First-principles data

Q: What does WC give for the neutral Cd vacancy (site 1 of 6) in orthorhombic Cd8S7Se [#25] (32-atom supercell, elemental reference states) (remark: doubtful: it includes the strain energy of another functional's geometry)?
A: The formation energy is 3.87 eV.